First-principles data

Ni3Si (Pm-3m); r²SCAN + Boltzmann transport with electron-phonon scattering (remark: this method missed its lab check on Hall coefficients for a constant mean free path); low-field ordinary Hall constant at 295 K (positive if hole-like) -8.66 ×10⁻¹⁰ m³/C; lattice-scattering-limited Hall mobility at 295 K 25 cm²/Vs
ZrGe2 (Cmcm), r²SCAN geometry, c < a < b setting; r²SCAN + Boltzmann transport with a constant relaxation time (remark: this method missed its lab check on Hall coefficients for a constant mean free path; so anisotropic that a polycrystal's value can lie far from the mean); ordinary Hall effect (OHE) coefficient in a weak a-axis magnetic field at 295 K (negative for electrons) -28.3 ×10⁻¹⁰ m³/C; weak-field ordinary Hall coefficient at 295 K with the magnetic field along the b axis -2.76 ×10⁻¹⁰ m³/C; ordinary weak-field Hall coefficient at 295 K with the field along the c axis (negative for electron-like carriers) -32.8 ×10⁻¹⁰ m³/C; direction-averaged ordinary low-field Hall coefficient R_H at 295 K (negative for electrons) -21.3 ×10⁻¹⁰ m³/C
HfNi3 (P63/mmc), r2SCAN structure; r²SCAN + SOC + Boltzmann transport with a constant mean free path (remark: the same calculation in r2SCAN missed its lab check; the mean Hall coefficient's sign depends on the scattering that is assumed; so anisotropic that a polycrystal's value can lie far from the mean); ordinary Hall effect (OHE) coefficient in a weak a-axis magnetic field at 295 K (negative for electrons) -6.72 ×10⁻¹⁰ m³/C; ordinary weak-field Hall coefficient at 295 K with the field along the c axis (negative for electron-like carriers) 10.1 ×10⁻¹⁰ m³/C; direction-averaged ordinary low-field Hall coefficient R_H at 295 K (negative for electrons) -1.09 ×10⁻¹⁰ m³/C
YCoGe2 (Cmcm), r²SCAN geometry, c < a < b setting; LAK + Boltzmann transport with a constant mean free path (remark: the same calculation in r2SCAN missed its lab check; so anisotropic that a polycrystal's value can lie far from the mean); ordinary Hall effect (OHE) coefficient in a weak a-axis magnetic field at 295 K (negative for electrons) 2.95 ×10⁻¹⁰ m³/C; weak-field ordinary Hall coefficient at 295 K with the magnetic field along the b axis 0.533 ×10⁻¹⁰ m³/C; ordinary weak-field Hall coefficient at 295 K with the field along the c axis (negative for electron-like carriers) 1.25 ×10⁻¹⁰ m³/C; direction-averaged ordinary low-field Hall coefficient R_H at 295 K (negative for electrons) 1.58 ×10⁻¹⁰ m³/C